{"compound": "ZrVN2", "space_group": "P4/mmm", "system": "at the lattice parameters of ZrNbN2", "method": "LDA", "remark": "doubtful", "net magnetic moment μ [μ_B/atom]": 0.14}
{"compound": "Mg17Eu2Ir4", "space_group": "I-42m", "method": "PBE+U", "net magnetic moment μ [μ_B/atom]": 0.62}
{"compound": "TiNiAl2", "space_group": "I4/mmm", "system": "+1.5% uniaxial strain along [001]", "method": "PBE", "net magnetic moment μ [μ_B/atom]": 0.27}
{"compound": "MnWO4", "space_group": "P2/c", "system": "spins alternating (001) planes", "method": "r2SCAN", "net magnetic moment μ [μ_B/atom]": 0.00}
{"compound": "LuBi2FeO6", "space_group": "R3", "method": "rSCAN", "net magnetic moment μ [μ_B/atom]": 0.50}
{"compound": "HfMn6Sn6", "space_group": "P6/mmm", "system": "uniaxial [0001] strain of -0.75%", "method": "PBEsol", "net magnetic moment μ [μ_B/atom]": 0.97}
{"compound": "CaMn3Zr4O12", "space_group": "Im-3", "method": "PBE+U", "net magnetic moment μ [μ_B/atom]": 0.25}
{"compound": "MnFeCo2Ni4", "space_group": "Pmm2", "system": "-0.5% uniaxial strain along [001]", "method": "PBEsol", "net magnetic moment μ [μ_B/atom]": 1.29}
{"compound": "Ba3RuNiO7", "space_group": "I4mm", "method": "r2SCAN", "net magnetic moment μ [μ_B/atom]": 0.29}
{"compound": "brownmillerite-type Sr2MnGaO5", "method": "PBE+U", "net magnetic moment μ [μ_B/atom]": 0.44}
{"compound": "Ti2Fe4O9", "space_group": "Cc", "method": "PBE+U", "net magnetic moment μ [μ_B/atom]": 0.00}
{"compound": "B2 NiAl", "space_group": "Pm-3m", "system": "at the lattice parameters of NiMn", "method": "PBEsol", "net magnetic moment μ [μ_B/atom]": 0.00}
{"compound": "Cs4MnCu3F12", "space_group": "Im-3m", "method": "PBE+U", "net magnetic moment μ [μ_B/atom]": 0.10}
{"compound": "W3Mo3Co7", "space_group": "R3m", "method": "LDA", "net magnetic moment μ [μ_B/atom]": 0.06}
{"compound": "VCd2Ge", "space_group": "P4/mmm", "method": "PBEsol", "net magnetic moment μ [μ_B/atom]": 0.48}
{"compound": "Na2MnGeS4", "space_group": "I-42m", "system": "biaxially strained by -3.6% in the (110) plane, cell otherwise fixed", "method": "LDA", "net magnetic moment μ [μ_B/atom]": 0.00}